First-principles data

| Formula | Symmetry | Theory | Result |
|---|---|---|---|
| Zr₂FePtSb₂ | I4̄2d | HSE06 | calculated energy gap 1.5 eV |
| CaMg₈Ga₄ | I4/mmm | r2SCAN | spectral width of the indefinite-permittivity range 0.00 eV; mean interband ε″ (800–2500 nm) 53 |
| Ti₃Ag | Pm3̄n | r2SCAN | 450 nm reflectance 49 %; 550 nm reflectance 61 %; 633 nm reflectance 69 %; 650 nm reflectance 69 % |
| Ti₈Pd₃Ag | P4/mmm | r2SCAN | formation energy -0.3 eV per atom |
| TlSi₃BO₈ | P1̄ | r2SCAN | atomic volume 13 Å3/atom |
| hexagonal K₂MnF₆ | - | r2SCAN+U | magnetisation μ_0M 0.27 T |
| TlSn₂Br₆ | C2/m | r2SCAN+rVV10 | Tl 6s orbital occupancy per atom 2.0; occupied Tl 6s band center relative to the Fermi level -4.18 eV; Tl 6p orbital occupancy per atom 0.8; Sn 5s orbital occupancy per atom 1.7; occupied Sn 5s band center relative to the Fermi level -5.94 eV; Sn 5p orbital occupancy per atom 1.7 |
| Ba₂Ag₄Au₃In | P4̄m2 | r2SCAN | spectral width of the indefinite-permittivity range 0.00 eV; mean interband ε″ (800–2500 nm) 41 |
| BaHgZnF₆ | P312 | r2SCAN shifted to the HSE06 gap | real part of the refractive index at 589 nm with the electric field perpendicular to c 1.54; real part of the refractive index for E ∥ c at 589 nm 1.52 |
| La4MgAg3 | Pmmm | r2SCAN | Mg-site V_zz 0.39 ×10²¹ V/m²; quadrupole asymmetry parameter for magnesium 0.70; abs(C_Q) for Mg 1.88 MHz; highest pure quadrupole resonance frequency of magnesium 0.521 MHz |
| Y₂Ir₄Ge₃Si | P4̄m2 | r2SCAN | 450 nm reflectance 43 %; 550 nm reflectance 50 %; 633 nm reflectance 52 %; 650 nm reflectance 53 % |
| Sr2In3Al | Cm | r2SCAN | elastic stiffness constant C44 28.6 GPa; elastic stiffness constant C55 22.2 GPa; elastic stiffness constant C66 31.8 GPa; elastic stiffness constant C15 -2.1 GPa; elastic stiffness constant C25 7.8 GPa; elastic stiffness constant C35 -0.6 GPa |
| Cu3Au8 | C2/m | r2SCAN | DOS at the Fermi level 0.28 per eV per atom |
| C₈H₈Br₂Pt | P2₁/c | r2SCAN+rVV10 | atomic volume 12 Å3/atom |
| CaAg₃Al | P6₃/mmc | r2SCAN | 450 nm reflectance 63 %; 550 nm reflectance 70 %; 633 nm reflectance 74 %; 650 nm reflectance 75 % |
| NbCo₄Ga₃ | R3̄m | r2SCAN | bare intraband plasma frequency ħω_p 3.02 eV; minimum unscreened plasma energy over polarizations 2.51 eV; lowest volume plasmon energy E_p 18.68 eV; percentage of solar radiation absorbed by an opaque slab 48 %; visible light transmittance of a 10 nm film 19 %; spectral width of the indefinite-permittivity range 0.00 eV |